Calculated properties

Within r²SCAN, an In atom (with a share of the trapped electrons; neighbours O at 2.16, 2.19, 2.29 and 2.33 Å; nearest metal Ga at 2.70 Å; 4.15 Å from the defect) at interstitial H (charge -1; as a hydroxyl; nearest metals In at 2.4 Å, In at 2.5 Å, Zn at 2.6 Å, Zn at 2.8 Å and Ga at 3.1 Å) in InGaZnO4 in a low-density amorphous state at 5.24 g/cm³ (remark: not checked against measurements; a learned potential made the glass; metals trap two of the electrons, and in HSE06 such forms are almost never as stable as charge +1; includes a lasting rearrangement of the glass; without the cell's charged background, about 0.2 eV higher per unit of positive charge; with the core hole its sign may differ) is found to have an In 1s XPS binding energy shift (initial-state approximation) referenced to the mean of all In sites in the defect-free film of 0.03 eV and a ΔEB(In 1s, initial state) with respect to the same site in the defect-free cell of 0.14 eV.